Calculated properties

Compound & Symmetry & Functional & Effective density of valence states at 300 K [per cm³] & Distance to the next valence band of its spin [eV] & Distance to the valence top of the other spin [eV] \\
\hline
orthorhombic KVO(PO$_4$) & P2$_1$2$_1$2$_1$ & r²SCAN+U & 1.1e+21 & 0.00 & 1.86 \\
Rb2CrI2Cl2 & Cmce & r²SCAN+U+rVV10 & 1.9e+20 & 0.00 & 1.27 \\
triclinic Ba$_7$Cr(BO$_3$)$_6$ & P$\bar{1}$ & r²SCAN+U & 8.2e+20 & 0.00 & 0.03 \\
triclinic C$_{32}$H$_{28}$Cl$_2$CuN$_4$O$_2$ & P$\bar{1}$ & r²SCAN+rVV10 & 6.4e+20 & 0.35 & 0.37 \\
Na2MgUS4 & P2/m & r2SCAN & 3e+20 & 0.43 & 1.80 \\
trigonal NiMn(OH)$_2$Cl$_2$ & P3m1 & r²SCAN+U+rVV10 & 4.7e+20 & 0.00 & 0.00 \\
rhombohedral iron gold fluoride (FeAuF$_6$) & R$\bar{3}$ & r²SCAN+U & 1.9e+20 & 0.08 & 0.88 \\
KO4Rb & C2/m, #12 & r2SCAN & 1.1e+20 & 0.07 & 0.61 \\
AcAl2CrO6 & C2/c & r²SCAN+U & 6.4e+20 & 0.00 & 0.92 \\
C6H16Cl2CuN8O2S2 & P21/c & r²SCAN+rVV10 & 3.8e+20 & 0.00 & 0.00 \\
AgPdF6 & Cc & r2SCAN & 8.3e+20 & 0.00 & 0.14 \\
rhombohedral Sr$_2$EuSbO$_6$ & R$\bar{3}$ & r2SCAN & 2.3e+20 & 0.00 & 0.82 \\